First-principles data

BaAgCrTe$_{3}$ (space group P2$_{1}$/m, #11), spins ferromagnetic by MS1 (remark: doubtful) -> electron effective mass m* 1.10 m_e